DFT results

(0001) surface of ruthenium carrying 1.0 Cl per nm² on the terrace, etch step *RuO3 + *Cl → RuO3Cl(g) (the Ru is an adatom, and takes Cl from the terrace), 1.01 nm² cell by r2SCAN+rVV10 (remark: a structure isn't fully relaxed) → Bader charge of the reacting Cl atom at the transition state -0.50 e
pristine Re(0001) surface, etch step HCl(g) → Cl (on 3 Re) + H (on 3 Re) (HCl breaking its H-Cl bond), 1.05 nm² cell by r2SCAN+rVV10 (remark: the saddle may be that of another motion) → Bader charge of the reacting Cl atom at the transition state -0.32 e, Bader charge of the reacting H atom at the transition state 0.31 e